| Crystal | Symmetry | System | Theory | Result |
|---|---|---|---|---|
| [Hg(NH2OH)(H2O)5]²⁺ in aqueous solution | - | distorted octahedral, singlet, ligand bound by 1 amine N, protonated at O on N; ligand, in any protonation state: hydroxylamine | ωB97M-V/SMD//B3LYP-D4 with no outer waters | IAO charge on Hg 1.47 e; IAO fragment charge of the NH2OH ligand 0.15 e; average intrinsic atomic orbital (IAO) charge per coordinated water molecule 0.08 e; partial charge on the most positive H atom from intrinsic atomic orbital analysis 0.440 e |
| quartz (silica) | P3_221, No. 154 | O-Zr pair (O(i)–Zr(Si)), charge 0, atom: O with 1 O at 1.52 Å and 1 Zr at 2.04 Å, part of the defect | r²SCAN | ground-state partial charge on oxygen from Bader analysis -0.61 e; defect-induced change in the Bader charge on oxygen 1.01 e |